With r²SCAN ΔSCF on r²SCAN+rVV10 geometries, we obtain for a C atom (in C7H15N2, which has no bond to the surface; bonded to N and 2 C; one of 2 alike) of reacted N,N'-dimethyl-2,4-pentanediimine (enamine) (turned into C7H15N2 (with H from the slab, with no bond to the surface)) on α-cristobalite SiO2(101) surface with 4.9 single silanol groups per nm² (coverage 0.61 × 10¹⁴ cm⁻²) (remark: its lab check passed, but had no case like this; other products may be lower) a C 1s binding energy (referenced to the vacuum level of the adsorbate-free surface, calibrated to one measured line) of 292.31 eV.
Calculations on zirconium on an osmium site at an I2-type (0001) stacking fault in Os (osmium) (space group P63/mmc, no. 194) with r2SCAN meta-GGA yield a QTAIM charge of Zr in the site adjacent to the fault plane of 1.68 e, a dNN(Zr), site closest to fault plane of 2.772 Å, a net atomic charge of Zr from Bader analysis, far from the fault of 1.65 e, a distance between Zr and its closest neighboring atom, far from the fault of 2.737 Å and a defect relaxation volume away from the fault, in the bulk-like region of 6.0 Å3.
Calculations on H2S adsorbate on a fluorinated m-HfO2(-111) slab, 18.3 F atoms/nm² (molecularly adsorbed at 0.76 per nm²) with ωB97M-V//r²SCAN+rVV10 (remark: not checked against measurements; the surface is metastable, as it has a lower form; a bond of the surface opens) yield an adsorption energy (negative if bound) of -0.63 eV.
Calculations on the O adatom on β-Si3N4(0001) bearing 6.0 OH and 6.0 NH groups per nm² (coverage of 0.67 × 10¹⁴ cm⁻²) with HSE06-D3//r²SCAN+rVV10 (remark: not checked against measurements; the surface is metastable, as it has a lower form; a bond of the surface opens) yield an adsorption energy (negative if bound) of -2.24 eV and an Ead referenced to 0.5 O2 of 0.48 eV.